Q: What does DFT (r2SCAN) give for Ag3NSeO3 (R3c, No. 161)?
A: The E(VB) − E(VB−1) is 0.00 eV.

Task: estimate the r2SCAN+rVV10 result for SnSb2Te3 (P-3m1, No. 164).
Answer: Drude plasma energy ħΩ_p 2.80 eV, √⟨v_F²⟩ 4.34 ×10⁵ m/s, ρλ 29.1 ×10⁻¹⁶ Ω m², ωp,min 2.40 eV, ħω_p (max) 2.98 eV and electrical resistivity times electron mean free path (ρ·λ) for transport along the best axis 25.9 ×10⁻¹⁶ Ω m²

Q: What does DFT (r2SCAN) give for HfMnAl (Amm2)?
A: The shortest Mn–Mn distance is 2.46 angstrom, the shortest Al–Al distance is 2.53 angstrom, the minimum manganese–aluminum bond distance d_min is 2.55 angstrom, the minimum hafnium–aluminum bond distance d_min is 3.00 angstrom and the minimum hafnium–manganese bond distance d_min is 3.00 angstrom.

Q: What does DFT (r2SCAN) give for Sr2Cu4AgSb3 (P-4m2, No. 115)?
A: The position of the reflectivity dip is 530 nm and the reflectance at the dip is 40 %.